Calculated properties

| formula | space group | system | functional | remark | result |
|---|---|---|---|---|---|
| magnesium metagermanate | C2/m | (100) slab, 21.3 Å film | DFT (PBEsol) | - | electron affinity (EA) 4.47 eV |
| PaSO | F-43m | (110) slab, 10.5 Å film | MACE-MPA-0 (machine-learned potential) | - | E_surf -1.02 J/m2 |
| In5N2As3 | R3m | (11-20) slab, 4.0 Å film | DFT (PBEsol) | - | electron affinity (EA) 3.87 eV |
| HfMoN2 | P3m1 | neutral N vacancy, 36-atom cell | DFT (PBE) | - | D(E) averaged from about 0.4 eV below to about 0.4 eV above EF 0.453 states/eV per atom |
| ZrTa4C5 | I4/m | neutral Ta vacancy, 30-atom cell | vdW-DF-cx | - | D(E) averaged from about 0.4 eV below to about 0.4 eV above EF 0.255 states/eV per atom |
| TaTi3Se8 | P-3m1 | neutral Ti vacancy (site 2 of 2), 36-atom cell, from the pure elements | PBE+D3(BJ) | - | ΔEf 5.87 eV |
| Li2CdCl4 | Fd-3m | - | DFT (PBEsol) | - | average volume per atom 21.1 Å3/atom |
| magnesium telluride | - | (11-20) film, about 9 Å thick, with S for the outermost Te | DFT (PBEsol) | - | ionization potential 6.07 eV |
| Be2ZnF6 | C222 | - | SevenNet-l3i5+D3(BJ) (machine-learned potential) | doubtful: the cell and its end members may not have kept one structure | E_mix (ref. BeF2 and ZnF2, both P6222) -5.364 meV atom⁻¹ |
| MgHgZnS3 | P3m1 | (11-20) slab, 7.9 Å film | DFT (PBEsol) | - | calculated min. direct gap 1.861 eV |
| titanium monoaluminide | P-6m2 | (11-20) slab, 8.6 Å film | DFT (PBEsol) | - | work function 3.06 eV |
| Te6O11Br2 | Cmcm | substitutional Bi impurity at the Te site (3-fold site), 1 in 12 | r2SCAN+rVV10 | - | calculated largest spacing between adjacent energy levels near the Fermi level 3.305 eV; calculated ε(lowest unoccupied) − ε(highest occupied) 0.000 eV |
| NaLiSbNbO6 | R3 | - | revTPSS | doubtful: it includes the strain energy of another functional's geometry | E_mix (ref. Li2SbNbO6 and Na2SbNbO6, both R3) 20.94 meV atom⁻¹ |
| Zr3C2 | R-3c | (0001) surface, 10.7 Å film | DFT (PBEsol) | - | mean nearest-neighbour distance 2.250 Å; slab thickness between the outermost nuclei 7.795 Å; minimum nearest-neighbour distance 2.198 Å |
| SrPbTi2O6 | Pmm2 | substitutional N impurity at the O site (site 2 of 4), 8.33% N | r2SCAN meta-GGA | - | a-axis lattice constant 3.939 Å; unit cell dimension b 7.894 Å; length of lattice vector c 3.981 Å; mean distance between the dopant and its 2 nearest neighbours 2.032 Å; lattice volume change on a per-atom basis 0.455 % |
| Ga3Al3N5P | P3m1 | - | r2SCAN meta-GGA | - | a-axis lattice constant 3.250 Å; length of lattice vector c 16.07 Å |